With RPBE, we obtain for AuAg2Bi2 (space group Cmce) (-2.4% biaxial strain in the (100) plane) (remark: doubtful) an electronic DOS in a window of about ±0.2 eV centered on the Fermi energy of 0.455 states/eV per atom.
With PW91, we obtain for rhombohedral Au5Ga (space group R32) an electronic DOS in a window of about ±0.2 eV centered on the Fermi energy of 0.324 states/eV per atom.
With DFT-PBE, we obtain for L12 Pt3Al (with the lattice vectors of Pt3Ga) an electronic DOS in a window of about ±0.2 eV centered on the Fermi energy of 0.720 states/eV per atom, an average v_F of 3.695 10⁵ m/s, a G_VRH of 85.33 GPa, an aggregate Young's modulus Y (VRH) of 224.8 GPa, an elastic modulus C11 of 291.6 GPa and an elastic modulus C12 of 161.7 GPa.
Calculations on rhombohedral AgNiAsCl (space group R3m) ((0001) biaxial strain, ε_∥ = +1.5%, ε_⊥ = 0) with DFT-PBEsol yield an electronic DOS in a window of about ±0.2 eV centered on the Fermi energy of 0.691 states/eV per atom, an average v_F of 2.702 10⁵ m/s, a strain-induced change in total energy of 3.032 meV/atom and an average in-plane normal stress (+ tensile, − compressive) of 1.925 GPa.
With DFT-PBEsol, we obtain for monoclinic HfTa3C4 (space group C2/m) an electronic DOS in a window of about ±0.2 eV centered on the Fermi energy of 0.284 states/eV per atom.
Calculations on orthorhombic TiTaSiGe (space group Pmm2) (uniaxial ε_[010] = +2%, ε_⊥ = 0) with DFT (r2SCAN) yield an electronic DOS in a window of about ±0.2 eV centered on the Fermi energy of 0.494 states/eV per atom, a strain-induced change in total energy of 4.630 meV/atom and an axial stress under uniaxial loading (tensile positive) of 4.841 GPa.
With r²SCAN+rVV10, we obtain for hexagonal WReSe2Te2 (space group P-6m2) an electronic DOS in a window of about ±0.2 eV centered on the Fermi energy of 0.374 states/eV per atom.
With DFT (r2SCAN), we obtain for tetragonal InBSb2 (space group P-4m2) ((001)-plane biaxial strain: -1%) an electronic DOS in a window of about ±0.2 eV centered on the Fermi energy of 0.080 states/eV per atom, a strain-induced change in total energy of 1.703 meV/atom and an average in-plane normal stress (+ tensile, − compressive) of -1.009 GPa.